Calculated properties

ordered GaSe₀.₂₅S₀.₇₅ [C2/m] by PET-OMat-S+D3(BJ) (machine-learned potential) → lowest optical phonon frequency at Γ (imaginary shown as negative) 48.88 cm⁻¹
LiMnF₄(010) surface [P2₁/c], 7.0 Å slab by r2SCAN+rVV10 → ionization potential (IP) 7.46 eV
Sr₂RuAgO₆ [R3], Eu_Sr (6-fold site), 1 out of 8 by HSE06 (remark: doubtful) → calculated maximum gap around the Fermi energy 0.376 eV, calculated HOMO-LUMO gap 0.000 eV
Ti₅NbRu₆ [Immm], neutral V_Ti (site 2 of 3), 24-atom supercell, referenced to the pure elements by PET-MAD-S 1.6 (machine-learned potential) → formation enthalpy 3.26 eV
NiAs-type IrSn(100) surface, 10.0 Å slab by r2SCAN → work function φ 4.71 eV
Nb4Mo2SiGe3 [Amm2] by PBEsol → calculated bandgap 0.00 eV
VMo₂ [I4/mmm], neutral Hᵢ, periodic cell with 27 atoms by HSE06 → electronic density of states near the Fermi level (within about 0.4 eV) 0.390 states/eV per atom
La6In2Al [P-62m], (10-10) surface, 7.3 Å film by r2SCAN → work function φ 3.00 eV
ordered LiAl₀.₅Ga₀.₅Te₂ [I4̄] by r2SCAN+D3(BJ) → conduction-band effective mass 0.49 m_0
Pt₅AuZn₂ [Pbam], neutral V_Au, periodic cell with 32 atoms by r2SCAN → electronic density of states near the Fermi level (within about 0.4 eV) 0.720 states/eV per atom
V₂W(101̄0) surface [P3̄m1], 3.7 Å slab by r2SCAN → work function φ 4.28 eV
Fe₂Ga₂S₅, nanosheet by HSE06 (remark: doubtful: the cells may be in different spin or electronic states, so their differences needn't come from the stated change) → electronic density of states near the Fermi level (within about 0.4 eV) 0.000 states/eV per atom
CoNiCu2 [R-3m], (11-20) surface, 7.4 Å film by HSE06 (remark: doubtful: the cells may be in different spin or electronic states, so their differences needn't come from the stated change) → electronic density of states near the Fermi level (within about 0.2 eV) 0.248 states/eV per atom, spin polarization near EF 8.87 %, largest atomic spin magnetic moment 2.129 μB
LaAu₂Zn₂(100) surface [I4/mmm], 6.1 Å slab by PBEsol → electronic density of states near the Fermi level (within about 0.2 eV) 0.620 states/eV per atom
Co4Ga [I4/m] by optPBE-vdW → volume per atom 11.4 Å3/atom
CsLiMgS₂ [I4̄m2], neutral V_Cs, 25-atom supercell, referenced to the pure elements by r2SCAN+D4 → formation enthalpy 4.26 eV
MnNi₂(001) surface [I4₁/amd], 5.4 Å slab by PBEsol (remark: doubtful) → spin polarization near EF 6.09 %
β-gallium monosulfide [P6₃/mmc] by HSE06+D3(BJ) → calculated maximum gap around the Fermi energy 2.413 eV, calculated HOMO-LUMO gap 2.413 eV [experiment: band gap = 2.5 eV]
K₂MgCoH₆ [P3̄m1] by r2SCAN+rVV10 → formation energy per atom -0.28 eV per atom
Pt₄B [R3̄m] by r2SCAN → volume per atom 14.1 Å3/atom
CuHfNS [R3̄m] by r2SCAN → conduction-band effective mass 0.80 m_0
BaAg₂BSe₄ [I4̄2m] by SevenNet-0 (machine-learned potential) → bulk modulus K 40 GPa
Be₃ZnTe₄ [P4̄3m] by DD-r2SCANH → calculated maximum gap around the Fermi energy 2.978 eV, calculated HOMO-LUMO gap 2.978 eV
CsK₂AsO₄(100) surface [I4̄2m], 15.9 Å slab by PBEsol → electron affinity (EA) 2.11 eV
VW₅Mo₆(001) surface [Immm], 13.3 Å slab by HISS → calculated bandgap 0.00 eV
NbNiSi [P4/nmm] by HSE06 → electronic density of states near the Fermi level (within about 0.2 eV) 0.613 states/eV per atom
Ga5N2As2Sb [R3m], (11-20) surface, 3.7 Å film by HSE06 → ionization potential (IP) 5.71 eV
A15 V₃Au [Pm3̄n], La_V, 1 out of 24 by PBEsol → ΔE_sub 2.43 eV
CaCu₂Si(101̄0) surface [P6₃/mmc], 7.0 Å slab by r2SCAN → average nearest-neighbour interatomic distance 2.480 Å, slab thickness d between the centres of the outermost atoms 5.521 Å, minimum interatomic distance 2.304 Å
Zn₃TeS₂ [Cmc2₁] by r2SCAN → harmonic average of the effective mass of holes over crystal directions 0.395 m_0, E_mix (ref. ZnTe and ZnS, both P63mc) 33.16 meV per atom
YRh₂Sn(100) surface [I4/mmm], 6.7 Å slab by TM → calculated bandgap 0.00 eV
MgPd2Sb [Fm-3m], (110) surface, 4.6 Å film by PBEsol → electronic density of states near the Fermi level (within about 0.2 eV) 0.408 states/eV per atom